Computed values

r²SCAN+SOC run on TiWN₂ (P3m1, No. 156), neutral missing N atom (VN) (next to 4 W), 32 atoms per supercell, pure elements as reference finished: formation energy E_f = 1.28 eV
DFT (PBEsol) run on SrCu₁₂ (C2/m, No. 12), neutral interstitial Sr (Srᵢ), 26-atom simulation cell, Cu-rich chemical potentials (remark: doubtful) finished: formation energy E_f = 4.01 eV
r2SCAN meta-GGA run on Ag₂CuAl₂ (Imm2, No. 44), neutral Ag-on-Al antisite defect (AgAl) (next to 2 Ag, 6 Al and 4 Cu), 35 atoms per supercell, pure elements as reference (remark: doubtful) finished: formation energy E_f = 0.37 eV
r²SCAN+rVV10+SOC run on InGa₃AsSb₃ (Pmm2, No. 25), neutral missing In atom (VIn), 32 atoms per supercell, pure elements as reference (remark: doubtful: it includes the strain energy of another functional's geometry) finished: formation energy E_f = 2.43 eV